DFT results

Task: estimate the HSE03 result for a (101)-oriented film of Ta3WRu2 (about 9 Å thick ({310} on the underlying cubic axes), with Co for the outermost Ru) (remark: doubtful).
Answer: work function 4.52 eV